AuAg2 (space group I4/mmm), neutral V_Ag, calculated in a cell of 27 atoms by r2SCAN -> density of states N(E) averaged over approximately EF ± 0.4 eV 0.251 states/eV per atom
CsCl-type CoSi (space group Pm-3m), Zn_Co, x_Zn = 6.25% by mTASK -> density of states N(E) averaged over approximately EF ± 0.4 eV 0.497 states/eV per atom, spin polarization P close to the Fermi level -64.14 %, total magnetization of the cell 10.8 μ_B, maximum atom-resolved spin moment 0.855 μ_B
CoGaSn (space group Ima2) by PBEsol -> density of states N(E) averaged over approximately EF ± 0.4 eV 0.776 states/eV per atom
RuPt2 (space group I4/mmm), neutral H interstitial, 27-atom cell by EV93 -> density of states N(E) averaged over approximately EF ± 0.4 eV 1.331 states/eV per atom
LaNiGa3 (space group I4mm), Y_La, 1 of 5 replaced by BEEF-vdW -> density of states N(E) averaged over approximately EF ± 0.4 eV 0.506 states/eV per atom
Ti5Al2N3 (space group R-3m), neutral Al_Ti (site 2 of 3), calculated in a cell of 40 atoms by r2SCAN -> density of states N(E) averaged over approximately EF ± 0.4 eV 0.431 states/eV per atom
Zr3SiO (space group Cmcm) by HSE06 -> density of states N(E) averaged over approximately EF ± 0.4 eV 0.285 states/eV per atom, polycrystalline shear modulus in the Voigt-Reuss-Hill approximation 98.45 GPa, E_Hill 246.7 GPa, VRH Poisson's ratio 0.253
Cs3Bi2 (space group C2/c), Sn_Bi, x_Sn = 12.5% by HSE06 -> density of states N(E) averaged over approximately EF ± 0.4 eV 0.815 states/eV per atom
Zr4Ag (space group I4/mmm), Cd substituting for Ag, 1 in 5 by r2SCAN -> density of states N(E) averaged over approximately EF ± 0.4 eV 0.962 states/eV per atom
Ti3MoRuCo (space group P4mm), neutral V_Ti (next to 4 Co, 4 Ru and 6 Ti), calculated in a cell of 24 atoms by r²SCAN+rVV10 -> density of states N(E) averaged over approximately EF ± 0.4 eV 0.804 states/eV per atom, spin polarization P close to the Fermi level -0.81 %, total magnetization of the cell 1.921 μ_B, maximum atom-resolved spin moment 1.149 μ_B
Co3NiAl4 (space group P4/mmm) by PBEsol+U -> density of states N(E) averaged over approximately EF ± 0.4 eV 0.362 states/eV per atom, spin polarization P close to the Fermi level -1.15 %, maximum atom-resolved spin moment 0.995 μ_B
FeCo2Ge2 (space group Pmma), Zn_Co (11-fold site), 1 of 12 replaced by PBEsol (remark: doubtful: it relaxed to a cell whose proportions differ from the given one's by over 8%) -> density of states N(E) averaged over approximately EF ± 0.4 eV 0.812 states/eV per atom, spin polarization P close to the Fermi level -30.38 %, total magnetization of the cell 14.41 μ_B, maximum atom-resolved spin moment 2.230 μ_B